DFT results

Q: What does r2SCAN+D3(BJ) give for Mo₂ReSSe₅ in Cm, #8 (ε_biax = -1.6% in the (001) plane)?
A: The lowest optical-branch frequency at the BZ center (negative for an imaginary mode) is 65.86 cm⁻¹.

Task: estimate the DFT-PBEsol result for copper indium carbide (Cu₃InC) in Pm-3m, #221.
Answer: cell volume per atom 12.6 Å3/atom